Simulation summary

formula, symmetry, case, theory, remark, result
the gas-phase dissociative electron attachment e⁻ + SnCl(OH) → SnCl⁻ + OH, -, -, ωB97M-V//ωB97X-D3(BJ), not checked against measurements, thermochemical threshold energy at 0 K 2.68 eV
bare W(110) versus amorphous Si3N4 with 4.3 F and 4.3 NH per nm², -, "initial uptake of tetrakis(dimethylamido)hafnium after the inhibitor aniline (100 Pa; a full layer wherever it stays), p_precursor = 10 Pa", transition-state theory on optB88-vdW//r²SCAN+rVV10 (no better than guessing on published processes), "r2SCAN+rVV10 missed its lab check on sticking probabilities; first steps on ideal surfaces, not a film's selectivity; one patch of a glass that a learned potential made; the slab has a lower form; this approach missed its lab check on selectivity; uptake on W(110) is rough", log10 of the uptake rate on W(110) over that on fluorinated Si3N4 (150 °C) -3.8
amorphous HfO₂ surface with an OH density of 6.7 nm⁻², -, "reaction [C6H6N]* + HfCp(NMe2)3 → NMe2* + [C6H6N]Hf(C5H5)(NMe2)2 (HfCp(NMe2)3 = (cyclopentadienyl)tris(dimethylamido)hafnium) at a full inhibitor layer of aniline (bound by aniline + OH* → C6H6N* + H2O; 4.2 per nm²), 1.19 nm² supercell, gas pressure 10 Pa", transition-state theory on rev-vdW-DF2//r²SCAN+rVV10, "not checked against measurements; from a constrained structure, not a true saddle; one patch of a glass that a learned potential made; with estimated vibrations", log10 of the rate constant of the reaction from the adsorbed state in s⁻¹ (250 °C) -26.4
N on O's site in amorphous In-Ga-Zn oxide (In:Ga:Zn = 1:3:2), -, "at an O site originally bonded to Ga at 1.86 Å, Ga at 1.87 Å, Ga at 2.19 Å, In at 2.30 Å, Fermi level at the conduction band minimum, against ½N2 and ½O2", DD-PBE0, "a learned potential made the glass; not checked against measurements, and a related check on crystals missed; one site in one model; includes a lasting rearrangement of the glass", formation energy (charge +1) 6.19 eV
the gas-phase reaction CHF3 → CF3 + H, -, -, a collision-limit estimate on PBE0-D3(BJ) with Lindemann falloff, not checked against measurements, "log10 of an upper bound on the rate constant in s⁻¹ (300 °C, in 100 Pa of N2) -24.1"
diamond (C), -, "substitutional hafnium (Hf(C)), charge-neutral", HSE06 (partly with r²SCAN force constants) + T-matrix and Boltzmann transport, "the same calculation in r2SCAN missed its lab check; from a small supercell, whose images affect the defect strongly", threshold defect concentration (lowering the lattice thermal conductivity at 300 K by 10%) 6.6e+17 cm⁻³; threshold defect concentration (lowering the lattice thermal conductivity at 300 K by 50%) 1.1e+19 cm⁻³
bromine atom replacing tellurium in a free-standing 2H-MoTe₂ monolayer, -, -, dielectric-dependent range-separated hybrid r²SCAN, -, most stable charge with Fermi level in mid gap 1 e; highest stable charge 1 e; lowest stable charge -1 e
clean (111) facet of Cu, -, "reaction Ta(NMe2)5 → C10H29N5Ta* + H* (by C-H scission; Ta(NMe2)5 = pentakis(dimethylamido)tantalum) at a full inhibitor layer of acetylacetone (enol) (bound by Hacac → C5H7O2* + ½ H2; 2.7 per nm²), 1.48 nm² supercell", rev-vdW-DF2//r²SCAN+rVV10, "not checked against measurements; an unconfirmed saddle; the inhibitors move aside, over an unknown barrier", "transition-state energy (relative to the separated reactants) 0.97 eV; activation barrier (from the adsorbed state) 1.54 eV; shift of the transition-state energy by the inhibitor (inhibited less uninhibited surface, each at its best site) 1.31 eV"
the reaction CH2OH* → HCHO* + H* on Hf/N-terminated HfN(100), -, -, rev-vdW-DF2, not checked against measurements; the program warned about an electronic state, reaction energy (each species adsorbed separately) -0.83 eV
amorphous Ga₂O₃, -, "H atom (neighbours Ga at 1.59 Å (which has 3 O), Ga at 2.02 Å (4 O); nearest O at 2.73 and 2.74 Å) at an O vacancy holding two H (charge +1; as one H on metal and a hydroxyl; the missing O was bonded to 3 Ga; nearest metals Ga at 1.9 Å, Ga at 1.9 Å, Ga at 2.5 Å, Ga at 3.3 Å and Ga at 3.5 Å)", HSE06 on r²SCAN geometries, a learned potential made the glass; this form is never the stable one in HSE06, net s spin on the atom (in its PAW sphere) 0.000 electrons
"shorted PbTiO₃-based FeCAP (P4mm phase, (001) orientation) with Pt(001) electrodes", -, "17 cation planes with PbO outermost, ε_biaxial = -2%, Pt in the fcc structure strained to the film's in-plane cell, sharp-interface monodomain model", LDA on r²SCAN+rVV10 geometries, the same calculation in HSE06 missed its lab check, electron barrier (interface that the polarization points away from) 1.27 eV; electron barrier (interface that the polarization points toward) 0.65 eV; hole barrier (interface that the polarization points away from) 0.40 eV; hole barrier (interface that the polarization points toward) 1.02 eV
amorphous In-Zn-O with In:Zn = 1:5, -, "Zn atom (neighbours O at 1.91, 1.96 and 2.00 Å; H at 1.70 Å; nearest metal Zn at 2.84 Å; 1.7 Å from the defect) at an O vacancy holding two H (charge +2; as one H on metal and a hydroxyl; the missing O was bonded to 1 In and 3 Zn; nearest metals Zn at 1.9 Å, Zn at 2.2 Å, In at 2.3 Å, Zn at 2.8 Å and Zn at 3.1 Å)", r²SCAN ΔSCF, "not checked against measurements; a learned potential made the glass; without the cell's charged background, about 0.2 eV higher per unit of positive charge", core-level Zn 2p binding-energy shift (relative to its element's mean in the defect-free film) 0.35 eV
the aqueous cleavage of the Al-N bond of [Al(OH)3-NH2]⁻ (a cluster model of AlN in an alkali) by OH⁻, -, "3 further explicit waters, etchant at 1 mol/L, hydrolysis", r²SCAN-D4/SMD//B3LYP-D4, "this method missed its lab check; the change with temperature is unreliable; continuum solvation is poor at so high a charge; the metal has fewer neighbors than in many solids, so may react far more easily than its film; the metal may hold too few waters; ωB97M-V's barriers on metals are below measured ones", "log10 of the Eyring rate per bond in s⁻¹ (80 °C, 1 mol/L of etchant) 11.7"
second transition state of Cl⁻ attack on the WO₃ model cluster WO₂(OH)-OWO₂OH in aqueous solution (W–O cleavage pathway), -, "3 further explicit waters, etchant at 1 mol/L, a path on which the metal first binds the new group; at this point: H transfer", ωB97M-V/SMD//B3LYP-D4, -, W-O Wiberg bond order (bond to the leaving group) 0.29; intrinsic atomic orbital charge on the central W 1.95 e; intrinsic atomic orbital charge on the leaving O -0.86 e
Lu2Ni2In, Cmmm, "r2SCAN structure, axes c < a < b", LAK + Boltzmann transport with a constant mean free path, not checked against measurements, "transverse orbital magnetoresistance Δρ/ρ (averaged over three axes, with field times mean free path at 100 T nm) 2.0 %; transverse orbital magnetoresistance Δρ/ρ (averaged over three axes, with field times mean free path at 1000 T nm) 48 %; longitudinal orbital magnetoresistance Δρ/ρ (averaged over three axes, with field times mean free path at 100 T nm) 0.73 %; longitudinal orbital magnetoresistance Δρ/ρ (averaged over three axes, with field times mean free path at 1000 T nm) 15 %"
low quartz (SiO₂), -, "defect pair of a germanium atom occupying a silicon lattice site and an arsenic atom occupying a silicon lattice site (Ge(Si)–As(Si)), charge -1, atom: Ge with 4 O at 1.72 to 1.75 Å, part of the defect", r²SCAN ΔSCF, such values missed their lab check, core-level Ge 2p binding-energy shift (relative to Ge on Si's site at charge 0) -1.16 eV; initial-state part of the Ge 2p shift (relative to Ge on Si's site at charge 0) -1.03 eV; final-state (screening) part of the Ge 2p shift (relative to Ge on Si's site at charge 0) -0.13 eV